DFT results

Q: What does r2SCAN meta-GGA give for an In atom (bonded to 5 O; 2.62 Å from the defect) at interstitial H (charge -1; as a hydroxyl; nearest metals Ga at 2.3 Å, Ga at 2.4 Å, Zn at 2.4 Å, In at 2.6 Å and Zn at 2.7 Å) in amorphous InGaZnO4 (remark: not checked against measurements; a learned potential made the glass; it may ionize in a larger cell; metals trap two of the electrons, and in HSE06 such forms are almost never as stable as charge +1; includes a lasting rearrangement of the glass; without the cell's charged background, about 0.2 eV higher per unit of positive charge; with the core hole its sign may differ)?
A: The initial-state chemical shift of the In 1s binding energy from its mean in the defect-free film is 0.15 eV and the initial-state chemical shift of the In 1s XPS binding energy from the same atom's defect-free value is 0.43 eV.